formula, case, theory, remark, result
wurtzite GaN, "Al-Mn pair (Al_Ga–Mn_Ga), charge 0, spin 2, about Cs symmetry, nucleus: Ga with 4 N at 1.94 to 1.97 Å, 3.15 Å from the atom with the most spin, mean of 2 alike", PBEsol on HSE06 geometries, -, quadrupole coupling eQVzz/h of ⁶⁹Ga 5.27 MHz; net spin on the atom (in its Voronoi cell) 0.007 electrons
beta-Ga₂O₃, "Se dopant on an O site, charge +3, spin 1/2, on the O site with 3 Ga at a mean 1.91 Å, about C1 symmetry, nucleus: Ga with 4 O at 1.81 to 1.89 Å, 3.1 Å from the atom with the most spin", DD-PBE0 on HSE06 geometries, "this charge is never the stable one; the sign means little, as η is near 1", quadrupole coupling eQVzz/h of ⁶⁹Ga 14.3 MHz